DFT results

Ga3AlP2Br2, two-dimensional crystal by GGA-PBEsol => workfunction 5.30 eV
(010) PtIr surface (space group No. 59), 5.8 Å thick film by r²SCAN => workfunction 5.61 eV
ZnPdZr2, (110) surface slab, thickness ≈ 10 Å, Pt substituted for the outermost Pd by GGA-PBE => workfunction 4.04 eV
lithium niobite (NbLiO2), (11-20) facet, 5.7 Å thick film by LDA => workfunction 3.20 eV
(110) GaAlAu surface (space group No. 216), 6.4 Å thick film by GGA-PBEsol => workfunction 4.59 eV
(001) B32 TlNa surface, 15.0 Å thick film by GGA-PBE => workfunction 2.57 eV
Ru2GeSi (space group P21), (100) surface, 14.4 Å film by GGA-PBE => workfunction 4.56 eV
SnCuO2 (space group No. 99), two-dimensional crystal, number of layers: 1 by LDA (remark: doubtful) => workfunction 5.54 eV
GeIn2Te4, Cl substituting for Te (6-fold site) in a sheet, 6.25% Cl by r²SCAN (remark: doubtful) => workfunction 5.03 eV
(100) ordered Zr0.5Ti0.5Si surface (space group No. 31), 5.6 Å thick film by GGA-PBE => workfunction 3.87 eV
LaPt2GeSi (space group P4/nmm), (100) surface, 4.4 Å film by PW91 => workfunction 4.12 eV
(0001) Pb3Ba surface (space group No. 166), 14.3 Å thick film by r²SCAN => workfunction 3.15 eV
(010) MoW5 surface (space group No. 65), 4.5 Å thick film by LDA => workfunction 4.60 eV
(110) Ni3FeB2 surface (space group No. 42), 3.6 Å thick film by GGA-PBE => workfunction 4.52 eV
(11-20) BeGeAs2 surface (space group No. 160), 5.7 Å thick film by LDA => workfunction 5.53 eV
Hf4S4Te3Se, sheet by GGA-PBEsol (remark: doubtful) => workfunction 4.83 eV
(010) NiFeB2 surface (space group No. 26), 3.9 Å thick film by LDA (remark: doubtful) => workfunction 5.50 eV
(110) B2 TiCo surface (space group No. 221), 16.9 Å thick film by GGA-PBE => workfunction 4.10 eV
(11-20) MoTiN surface (space group No. 156), 4.5 Å thick film by r²SCAN => workfunction 3.27 eV
(100) SnVO4 surface (space group No. 65), 9.7 Å thick film by GGA-PBEsol => workfunction 6.73 eV
(110) WP2 surface (space group No. 12), 5.8 Å thick film by GGA-PBEsol => workfunction 4.94 eV
(110) WGeSi surface (space group No. 107), 13.8 Å thick film by GGA-PBEsol => workfunction 4.43 eV
Mo2WNbS8 (space group No. 6), two-dimensional crystal, 2-layer by PBE+D3(BJ) => workfunction 5.85 eV
(001) Ni3Pd2 surface (space group No. 71), 13.3 Å thick film by GGA-PBEsol => workfunction 4.75 eV
YAs, (001) surface slab, thickness ≈ 12 Å by GGA-PBE => workfunction 3.94 eV
(100) RuAsP surface (space group No. 31), 5.8 Å thick film by LDA => workfunction 4.93 eV
(100) Pt3W surface (space group No. 139), 5.9 Å thick film by GGA-PBE => workfunction 5.25 eV
(101) RhZr2 surface (space group No. 140), 8.4 Å thick film by WC => workfunction 3.18 eV
(001) B20-type MnGe surface, 4.6 Å thick film by LDA => workfunction 4.66 eV
WSiC2 (space group R3m), (11-20) surface, 9.3 Å film by WC => workfunction 4.57 eV
(010) NiLaC2 surface (space group No. 38), 6.9 Å thick film by vdW-DF-cx => workfunction 3.21 eV
OsSb2, (100) surface slab, thickness ≈ 9 Å by GGA-PBEsol => workfunction 4.64 eV